Computed values

According to HSE06@PBE, the (110) surface of cubic BAs (F-43m) (11.8 Å film) has a calculated band gap of 0.91 eV. Measurements on BAs (cubic, F-43m) find a band gap of 2.1 eV (single crystal, (110) face, approximate, interior of cleaved surface, p-type, possible tip-induced band bending, scanning tunnelling spectroscopy).

According to HSE06@PBE, fluorite cadmium fluoride(111) surface (Fm-3m) (12.7-Å-thick slab) has a calculated band gap of 5.05 eV. In the lab, bulk CdF2 (Fm-3m) shows a band gap of 8.0 eV (approximate value).

At the HSE06@PBE level, the (11-20) surface of Ga2AlPAs2 (P3m1) (4.0 Å film) shows a calculated band gap of 2.46 eV.

According to LDA, Al2PSb(11-20) surface (R3m) (8.3-Å-thick slab) has a calculated band gap of 0.93 eV.

At the PBE level, the (101) surface of CoSn2 (cobalt distannide) (I4/mcm) (6.2-Å-thick slab) shows a calculated band gap of 0.00 eV.

At the HSEsol level, Ge2BiSbSe5 (Cm) shows a calculated band gap of 0.60 eV.

According to WC, C14 ZrMn2 (P63/mmc) has a calculated band gap of 0.00 eV.

According to PBE, LiPd2Sb (Fm-3m) has a calculated band gap of 0.00 eV.